## AlCl3, 2D sheet, under an in-plane biaxial strain of +1%
PBEsol results
remark: without LO-TO splitting
highest Γ-point phonon frequency: 493 cm-1